Calculated properties

- Ti4C2SSe (space group P-6m2, hexagonal): DFT (r2SCAN) volume 12.9 Å³/atom
- LaPt2B2C(100) surface (space group I4/mmm, tetragonal), film 7.7 angstroms in thickness: DFT (r2SCAN) density of states within about 0.2 eV of the Fermi level 0.427 states/eV per atom
- TiNi2Cu(100) surface (space group Pmmn, orthorhombic), film 8.3 angstroms in thickness: r2SCAN+rVV10 work function 4.74 eV
- ScZrSe3 (space group P-6c2): SevenNet-0 (machine-learned potential) bulk modulus 29 GPa
- SbSe2 (space group P-3m1), sheet, 2 layers: r2SCAN+rVV10 work function 5.43 eV
- Na2LiBa3SbBi2 (space group Amm2): DFT (PBEsol) longitudinal speed of sound in a polycrystal 3.092 km/s, transverse speed of sound in a polycrystal 1.833 km/s, elastic Debye temperature 185.9 K
- ordered MgSe0.5Te0.5(11-20) surface (space group R-3m, rhombohedral), film 8.0 angstroms in thickness: SCAN (remark: doubtful: it includes the strain energy of another functional's geometry) surface energy 0.55 J/m2
- CoCrFeO4 (space group Imma), neutral O interstitial, 28-atom cell: HISS (remark: not the ground state) net spin moment of the cell 44 μB, largest spin moment on one atom 4.105 μB
- CaPdBi(110) surface (space group F-43m, cubic), film 4.7 angstroms in thickness: optB88-vdW work function 3.36 eV
- Sr5In3 (space group Fmmm, orthorhombic), Sn on the In site (site 1 of 3), 1-in-12 replacement: hybrid DFT (HSE06) substitution energy -0.79 eV
- SnSbAs2 (space group R3m, rhombohedral): rVV10 (remark: doubtful: the average over energy may be far from the value at the Fermi level itself, and can even change the other way) density of states within about 0.4 eV of the Fermi level 0.472 states/eV per atom
- Ca3Mg2Al7, (100) surface slab, with a thickness of about 14 Å, orientation given in the ordered crystal's own axes: hybrid DFT (HSE06) (remark: doubtful: a label or description may not fit the structure that was computed) work function 3.39 eV